DFT results

HSE06@PBE predicts that a sheet of Sn2STe (+4% biaxial strain in its plane) has an electron affinity (EA) of 3.49 eV.

r2SCAN+rVV10 gives a sheet of MoWS2Te2 (remark: doubtful) an electron affinity (EA) of 3.22 eV.

LAK gives a sheet of LiBr (+3.2% biaxial strain in its plane) an electron affinity (EA) of 1.67 eV.

HSE06 gives a sheet of BP an electron affinity (EA) of 4.05 eV.